Formula	Functional	Result
rhodium deposited at 0.003 monolayers per second on the (100) face of rhodium at 490 K	VASP (PBE)	terrace barrier 0.800 eV; descent barrier 1.03 eV; log10 of the islands per cm² 12.21; seed left bare at 1 ML 31.7 %; atoms swapped into the seed 0.0 %
Pd on Pd(100), at 370 K and 0.3 ML/s	VASP (PBE)	terrace barrier 0.737 eV; descent barrier 0.901 eV; log10 of the islands per cm² 13.07; seed left bare at 1 ML 29.3 %; atoms swapped into the seed 0.0 %
Au on Pd(100) at −2% strain, at 350 K and 0.5 ML/s	VASP (PBE)	terrace barrier 0.552 eV; descent barrier 0.488 eV; log10 of the islands per cm² 12.59; seed left bare at 1 ML 4.29 %; atoms swapped into the seed 0.0 %
Pd grown on Rh(100) at 410 K with a deposition rate of 0.05 ML/s	PBE	terrace barrier 0.725 eV; descent barrier 0.814 eV
copper deposited at 2 monolayers per second on the (100) face of copper at 400 K	VASP (PBE)	terrace barrier 0.547 eV; log10 of the islands per cm² 12.61; seed left bare at 1 ML 27.0 %; atoms swapped into the seed 0.0 %
Ag on Ag(100), at 260 K and 0.02 ML/s	PBE	terrace barrier 0.434 eV; descent barrier 0.500 eV
Cu grown on Rh(100) at 350 K with a deposition rate of 0.001 ML/s	PBE	terrace barrier 0.592 eV
Ag deposited on strained Pd(100) (ε = +2%) at 272 K with a flux of 0.1 ML/s	VASP (PBE)	terrace barrier 0.507 eV; descent barrier 0.491 eV; log10 of the islands per cm² 12.92; seed left bare at 1 ML 19.1 %; atoms swapped into the seed 0.0 %
Cu deposited on strained Pd(100) (ε = −2%) at 400 K with a flux of 2 ML/s	PBE	terrace barrier 0.634 eV; descent barrier 0.487 eV
aluminum deposited at 0.5 monolayers per second on the (100) face of aluminum at 190 K	VASP (PBE)	terrace barrier 0.265 eV; descent barrier 0.308 eV; log10 of the islands per cm² 12.50; seed left bare at 1 ML 14.8 %; atoms swapped into the seed 0.0 %